Simulation summary

Compound & System & Method & Remark & Result \\
\hline
amorphous InGaZnO4 of low density (4.75 g/cm³) & O atom (bonded to 3 In; 3.41 Å from the defect) at an O vacancy holding one H (charge -1; as H on metal; the missing O was bonded to 2 In and 1 Ga; nearest metals Ga at 1.9 Å, In at 2.0 Å, In at 2.2 Å, Zn at 3.3 Å and Zn at 3.4 Å) & LAK on r²SCAN geometries & such values missed their lab check; a learned potential made the glass; the structure isn't a minimum in HSE06; metals trap two of the electrons, and in HSE06 such forms are almost never as stable as charge +1 & ¹⁷O quadrupole coupling constant (C_Q) 4.92 MHz \\
amorphous InGaZnO_x (In/Ga/Zn molar ratio 2/1/1) & O atom (neighbours Ga at 1.88 Å (which has 3 O), Ga at 2.03 Å (5 O), Zn at 2.18 Å (3 O), In at 2.23 Å (5 O); 2.46 Å from the defect) at an O vacancy holding one H (charge -1; as H on metal; the missing O was bonded to 2 Ga and 1 Zn; nearest metals Ga at 1.7 Å, Ga at 1.9 Å, Zn at 2.4 Å, Ga at 2.6 Å and Ga at 3.7 Å) & HSE06 on r²SCAN geometries & such values missed their lab check; a learned potential made the glass; the structure isn't a minimum in HSE06; metals trap two of the electrons, and in HSE06 such forms are almost never as stable as charge +1 & ¹⁷O quadrupole coupling constant (C_Q) -2.95 MHz; η$_Q$ 0.88 \\
amorphous InGaZnO_x (In/Ga/Zn molar ratio 5/1/6) & O atom (bonded to 2 In, 1 Ga and 1 Zn; 2.90 Å from the defect) at an O vacancy holding two H (charge 0; as two H on metals; the missing O was bonded to 3 In; nearest metals In at 2.0 Å, In at 2.4 Å, In at 2.5 Å, In at 2.6 Å and In at 3.1 Å) & r2SCAN & such values missed their lab check; a learned potential made the glass; includes a lasting rearrangement of the glass; the sign means little, as η is near 1 & ¹⁷O quadrupole coupling constant (C_Q) -1.53 MHz; η$_Q$ 0.96 \\
amorphous In-Ga-Zn oxide (In:Ga:Zn = 5:1:3) & O atom (bonded to 4 In at 2.12 to 2.29 Å), defect-free, quenched sample 4 & LAK on r²SCAN geometries & such values missed their lab check; a learned potential made the glass & ¹⁷O quadrupole coupling constant (C_Q) 3.72 MHz \\
amorphous In-Ga-Zn oxide (In:Ga:Zn = 10:1:1) & O atom (bonded to 2 In and 1 Zn; to 3 In and 1 Zn without the defect; 1.85 Å from the defect) at interstitial H (charge -1; as a hydroxyl; nearest metals In at 2.6 Å, Zn at 2.6 Å, In at 2.7 Å, In at 2.8 Å and Zn at 2.9 Å) & r2SCAN & such values missed their lab check; a learned potential made the glass; it may ionize in a larger cell; metals trap two of the electrons, and in HSE06 such forms are almost never as stable as charge +1 & ¹⁷O quadrupole coupling constant (C_Q) 3.78 MHz; η$_Q$ 0.18 \\
amorphous InGaZnO_x (In/Ga/Zn molar ratio 4/1/1) & O atom (bonded to 2 In, 1 Ga and 1 Zn; 2.70 Å from the defect) at interstitial H (charge +1; as a hydroxyl; nearest metals Zn at 2.4 Å, In at 2.5 Å, In at 2.6 Å, In at 2.7 Å and In at 2.7 Å) & LAK on r²SCAN geometries & such values missed their lab check; a learned potential made the glass & ¹⁷O quadrupole coupling constant (C_Q) -2.10 MHz \\
amorphous InGaZnO_x (In/Ga/Zn molar ratio 2/3/1) & O atom (bonded to 2 Ga and 1 Zn at 1.78 to 2.00 Å), melt-quench model no. 1, without defects & r2SCAN & such values missed their lab check; a learned potential made the glass & ¹⁷O quadrupole coupling constant (C_Q) -3.81 MHz; η$_Q$ 0.75 \\
amorphous InGaZnO_x (In/Ga/Zn molar ratio 4/2/3) & O atom (bonded to 2 Ga and 2 Zn at 1.94 to 2.05 Å), melt-quench model no. 1, without defects & r²SCAN with semicore states & such values missed their lab check; a learned potential made the glass & ¹⁷O quadrupole coupling constant (C_Q) -1.88 MHz \\
amorphous In-Ga-Zn oxide (In:Ga:Zn = 3:1:1) & O atom (bonded to 2 In, 1 Ga and 1 Zn at 1.86 to 2.30 Å), defect-free, quenched sample 3 & r2SCAN & such values missed their lab check; a learned potential made the glass & ¹⁷O quadrupole coupling constant (C_Q) -2.42 MHz; η$_Q$ 0.70 \\
amorphous InGaZnO_x (In/Ga/Zn molar ratio 3/1/2) & O atom (bonded to 2 In and 2 Zn; 3.19 Å from the defect) at an O vacancy holding one H (charge -1; as H on metal; the missing O was bonded to 3 In and 1 Zn; nearest metals In at 1.7 Å, In at 2.1 Å, In at 2.5 Å, In at 2.7 Å and Zn at 3.7 Å) & LAK on r²SCAN geometries & such values missed their lab check; a learned potential made the glass; it may ionize in a larger cell; metals trap two of the electrons, and in HSE06 such forms are almost never as stable as charge +1 & ¹⁷O quadrupole coupling constant (C_Q) -1.49 MHz \\
amorphous indium-zinc oxide (1:3 In:Zn) & O atom (bonded to 3 In; to 4 In without the defect; 2.76 Å from the defect) at an O vacancy holding two H (charge +2; as one H on metal and a hydroxyl; the missing O was bonded to 2 In and 2 Zn; nearest metals Zn at 1.8 Å, Zn at 2.3 Å, In at 2.5 Å, In at 2.6 Å and Zn at 2.8 Å) & r2SCAN & such values missed their lab check; a learned potential made the glass & ¹⁷O quadrupole coupling constant (C_Q) 4.20 MHz; η$_Q$ 0.87 \\
non-crystalline Ga$_2$O$_3$ & O atom (bonded to 3 Ga at 1.87 to 1.95 Å), melt-quench model no. 4, without defects & LAK on r²SCAN geometries & such values missed their lab check; a learned potential made the glass & ¹⁷O quadrupole coupling constant (C_Q) 5.51 MHz \\
amorphous InGaZnO_x (In/Ga/Zn molar ratio 1/1/4) & O atom (bonded to 4 Zn; 3.60 Å from the defect) at interstitial H (charge +1; as a hydroxyl; nearest metals Ga at 2.5 Å, Zn at 2.5 Å, Zn at 2.5 Å, Zn at 2.6 Å and Zn at 2.9 Å) & r2SCAN & such values missed their lab check; a learned potential made the glass & ¹⁷O quadrupole coupling constant (C_Q) 1.29 MHz; η$_Q$ 0.65 \\
amorphous InGaZnO_x (In/Ga/Zn molar ratio 2/1/2) & O atom (bonded to 2 In and 1 Ga at 1.82 to 2.13 Å), melt-quench model no. 4, without defects & r2SCAN & such values missed their lab check; a learned potential made the glass & ¹⁷O quadrupole coupling constant (C_Q) 5.05 MHz; η$_Q$ 0.51 \\
amorphous indium-zinc oxide (2:1 In:Zn) & O atom (bonded to 4 In; 3.58 Å from the defect) at an O vacancy holding one H (charge +1; as H on metal; the missing O was bonded to 3 In; nearest metals In at 2.0 Å, In at 2.1 Å, In at 2.8 Å, In at 3.3 Å and In at 3.7 Å) & r2SCAN & such values missed their lab check; a learned potential made the glass & ¹⁷O quadrupole coupling constant (C_Q) -2.50 MHz; η$_Q$ 0.11 \\
amorphous InGaZnO_x (In/Ga/Zn molar ratio 1/3/2) & O atom (bonded to 1 In, 1 Ga and 2 Zn; 3.25 Å from the defect) at interstitial H (charge +1; as a hydroxyl; nearest metals Ga at 2.4 Å, Zn at 2.5 Å, Zn at 2.8 Å, Zn at 2.9 Å and Zn at 2.9 Å) & LAK on r²SCAN geometries & such values missed their lab check; a learned potential made the glass & ¹⁷O quadrupole coupling constant (C_Q) -3.48 MHz \\
amorphous gallium-zinc oxide (1:5 Ga:Zn) & O atom (bonded to 4 Zn; 3.18 Å from the defect) at an O vacancy (charge 0; the missing O was bonded to 1 Ga and 2 Zn; nearest metals Ga at 1.6 Å, Zn at 1.7 Å, Zn at 2.4 Å, Zn at 2.8 Å and Zn at 2.8 Å) & HSE06 on r²SCAN geometries & such values missed their lab check; a learned potential made the glass & ¹⁷O quadrupole coupling constant (C_Q) 1.40 MHz \\
amorphous indium-zinc oxide (1:1 In:Zn) & O atom (bonded to 3 In and 1 Zn; 2.91 Å from the defect) at an O vacancy (charge 0; the missing O was bonded to 2 In and 1 Zn; nearest metals In at 1.7 Å, Zn at 2.0 Å, In at 2.2 Å, In at 3.1 Å and Zn at 3.8 Å) & r2SCAN & such values missed their lab check; a learned potential made the glass & ¹⁷O quadrupole coupling constant (C_Q) 1.65 MHz; η$_Q$ 0.66 \\